First-principles data

According to r²SCAN, YNi₃H (space group P6₃/mmc) has a magnetic moment of 0.0 μB per atom.

At the r2SCAN+rVV10 level, AgPb₂SbTe₄ (space group Cmmm) shows a magnetic moment of 0.0 μB per atom.

According to r²SCAN, K4HfTiO6 (space group Cm) has a magnetic moment of 0.0 μB per atom.

At the r2SCAN+rVV10 level, Zr₂Rh (space group I4/mmm) shows a magnetic moment of 0.0 μB per atom.

According to GGA-PBEsol, Li₂TbGa (space group Fm3̄m) (remark: 4f moments left out) has a magnetic moment of 0.0 μB per atom.

According to r²SCAN, Lu₂IrHg (space group Fm3̄m) has a magnetic moment of 0.0 μB per atom.

According to r²SCAN, lithium magnesium germanate (Li₂MgGeO₄) (space group C2/m) has a magnetic moment of 0.0 μB per atom.

According to optB86b-vdW, AuTeI (space group P2₁/c) has a magnetic moment of 0.0 μB per atom.

According to r2SCAN+rVV10, Ga(NH₂)F₂ (space group Cmc2₁) has a magnetic moment of 0.0 μB per atom.

According to GGA-PBEsol, NaLi₅Sn₂ (space group R3m) has a magnetic moment of 0.0 μB per atom.

At the r2SCAN+rVV10 level, CsSnBrCl2 (space group P4/mbm) shows a magnetic moment of 0.0 μB per atom.

According to r²SCAN, RaAcPtAu₃ (space group P3m1) has a magnetic moment of 0.0 μB per atom.